r2SCAN+rVV10 run on C16H15N3O2 (space group P-1) finished: nearest-neighbour bond length d(H–N) = 1.03 angstrom, nearest-neighbour bond length d(C–H) = 1.08 angstrom, nearest-neighbour bond length d(C–O) = 1.22 angstrom, nearest-neighbour bond length d(C–N) = 1.33 angstrom, C–C nearest-neighbor distance = 1.37 angstrom
HSE06 with spin–orbit coupling run on CdIn4Sb4Se (space group R3m) finished: electron effective mass along the lightest direction = 0.024 m0, largest principal electron effective mass = 0.047 m0, m_e* (DOS) = 0.023 m0, effective density of states in the conduction band at room temperature = 9e+16 per cm³, effective mass of holes = 0.14 m0, minimum hole effective mass over all directions = 0.092 m0
r²SCAN run on SrYb4Si5O17 (space group P21/m) finished: ΔE_hull = 1 meV atom⁻¹, E_coh per atom = 6.31 eV per atom, calculated density = 5.70 g cm⁻³, energy of formation including the spin-orbit interaction = -3.308 eV per atom
r²SCAN run on SrNi5Sb3 (space group Cmcm) finished: nearest-neighbour bond length d(Ni–Sb) = 2.46 angstrom, Ni–Ni nearest-neighbor distance = 2.50 angstrom, nearest-neighbour bond length d(Sr–Sb) = 3.36 angstrom
GW (G0W0 from r2SCAN) run on Mg(OH)F (magnesium hydroxyfluoride) (space group Pnma) finished: calculated direct band gap = 9.24 eV, QP weight at the VBM = 0.82, quasiparticle renormalization factor Z at the CBM = 0.89
r²SCAN run on Ba6GaGe2 (space group Immm) finished: density of states at the Fermi level = 0.72 per eV per atom
r²SCAN run on Cu2MgGaS4 (space group I-42m) finished: volume = 19 Å^3/atom
r²SCAN run on Mg2Sc3TiS8 (space group R-3m) finished: magnetisation μ_0M = 0.039 T
r²SCAN run on La6PtSn2 (space group P-62m) (remark: metallic, and in good metals electrons carry most of the heat) finished: B/G ratio = 2.45, longitudinal sound velocity = 3.22 km/s, shear sound velocity = 1.65 km/s, average acoustic velocity = 1.85 km/s, Debye temperature = 173 K, minimum lattice thermal conductivity κ_min = 0.36 W/mK
r²SCAN run on Nb3Ni5Sb5 (space group C2) finished: average partial charge on niobium by Bader partitioning = 1.23 e, average partial charge on nickel by Bader partitioning = -0.58 e, average partial charge on antimony by Bader partitioning = -0.15 e
r2SCAN+rVV10 run on Cs3Pr2SmSe6 (space group C2/m) finished: formation enthalpy = -2.0 eV per atom
r²SCAN run on CaY2S3 (space group P-3m1) finished: G = 48.7 GPa, Young modulus = 122 GPa, negative ratio of transverse to axial strain = 0.26, calculated density = 4.01 g cm⁻³, bulk modulus = 83.3 GPa, universal anisotropy index (5G_V/G_R + K_V/K_R − 6) = 1.2
r²SCAN run on Sc6C2O3N (space group C2/m) finished: bulk modulus B = 184 GPa
r2SCAN shifted to the HSE06 gap run on CaMg30ZnO32 (space group P4/mmm) finished: refractive index in the long-wavelength limit = 1.70, high-frequency relative permittivity = 2.90, index of refraction n for 589 nm light = 1.72, long-wavelength birefringence = 0.000, birefringence at a wavelength of 589 nm = 0.000, Abbe coefficient = 64
r2SCAN+rVV10 run on CaPu2Te4 (space group I-42d) finished: magnetic moment at the Pu site = 5.00 μ_B, magnetic moment at the Te site = -0.11 μ_B
r2SCAN+rVV10 run on Cs2PtTeSe (space group Imm2) finished: electron effective mass along a = 0.49 m0, m_e* along c = 0.86 m0, electron effective mass along the b axis = 3.3 m0
r²SCAN run on V4Cr2Ga (space group R-3m) finished: nearest-neighbour bond length d(V–Cr) = 2.52 angstrom, V–V nearest-neighbor distance = 2.56 angstrom, nearest-neighbour bond length d(V–Ga) = 2.61 angstrom
r²SCAN run on CaCoNi (space group Imma) finished: net spin moment = 0.6 μ_B/atom
r2SCAN+U run on LaNiO3 (space group I4/mcm) finished: magnetisation μ_0M = 0.21 T, spin polarisation at the Fermi level = 100 %
r2SCAN+rVV10 run on C4H12Cu2F4N2O4 (space group C2/c) finished: B/G ratio = 2.06, longitudinal sound velocity = 3.84 km/s, shear sound velocity = 2.08 km/s, average acoustic velocity = 2.32 km/s, Debye temperature = 334 K, minimum lattice thermal conductivity κ_min = 1.0 W/mK
r2SCAN+U run on Fe4OF6 (space group C2/c) finished: second-order elastic constant C46 = 7.5 GPa
r²SCAN run on Na2CuMnS4 (space group C2) finished: formation enthalpy = -0.8 eV per atom
r²SCAN run on 6H-perovskite Ba3TiIr2O9 finished: bulk modulus B = 151 GPa
r²SCAN run on rhombohedral nickel carbide finished: second-order elastic constant C11 = 302 GPa, second-order elastic constant C12 = 184 GPa, second-order elastic constant C13 = 169 GPa, second-order elastic constant C33 = 304 GPa, second-order elastic constant C44 = 95.3 GPa, second-order elastic constant C14 = -22.8 GPa
r²SCAN run on Ni3Rh4 (space group Cm) finished: second-order elastic constant C11 = 395 GPa, second-order elastic constant C12 = 183 GPa, second-order elastic constant C13 = 129 GPa, second-order elastic constant C22 = 326 GPa, second-order elastic constant C23 = 180 GPa, second-order elastic constant C33 = 376 GPa
r2SCAN+rVV10 run on NaTl3Th2Se6 (space group C2/m) finished: average Bader volume of Na = 9.8 Å³, average Bader volume of Tl = 31.5 Å³, average Bader volume of Th = 22.4 Å³, average Bader volume of Se = 36.0 Å³
r²SCAN run on Bi3Mg2Nb3O14 (space group R-3m) finished: number of 2p electrons per oxygen atom in filled states = 5.0, occupied O 2p band center relative to the valence band maximum = -2.54 eV
r²SCAN run on La2Y3Ag3 (space group Immm) finished: G = 17.3 GPa, Young modulus = 46.8 GPa, negative ratio of transverse to axial strain = 0.35, calculated density = 6.64 g cm⁻³, bulk modulus = 51.4 GPa, universal anisotropy index (5G_V/G_R + K_V/K_R − 6) = 0.48
HSE run on BaSnI4 (space group C2/m) finished: calculated direct band gap = 3.00 eV, calculated band gap with SOC = 2.61 eV, calculated min. direct gap (incl. SOC) = 2.83 eV
r²SCAN run on Co3RhAs4 (space group Pm) finished: calculated band gap = 0.0 eV
r²SCAN run on AgAl7 (space group R-3m) finished: bulk modulus B = 96 GPa
r²SCAN run on LaAu2GeSi (space group I4mm) finished: second-order elastic constant C11 = 170 GPa, second-order elastic constant C12 = 53.4 GPa, second-order elastic constant C13 = 87.2 GPa, second-order elastic constant C33 = 167 GPa, second-order elastic constant C44 = 59.5 GPa, second-order elastic constant C66 = 31.5 GPa